LDA (Quantum ESPRESSO, on a learned potential's structure, mesh ang: 31) predicts that a Σ3(112) grain boundary in Mo with S in hole 1 has a segregation energy normalized by the number of defects of -1.00 eV and an EGB of -0.69 J m-2.

r²SCAN (VASP, on a learned potential's structure, coarse mesh) predicts that a Σ17(223) grain boundary in Cu with substitutional S at the loose site has a segregation energy normalized by the number of defects of -0.17 eV.

LDA (VASP, on a learned potential's structure, grain ang: 18, relaxed ang: 13) gives the Ru (10-14) grain boundary (structure 2) with O at interstitial site 2 a segregation energy normalized by the number of defects of -2.26 eV.

r²SCAN (VASP, on a learned potential's structure, coarse mesh) predicts that a (10-13) grain boundary in ruthenium with carbon replacing the host atom at the more open site has a segregation energy normalized by the number of defects of 1.18 eV and an EGB of 1.74 J m-2.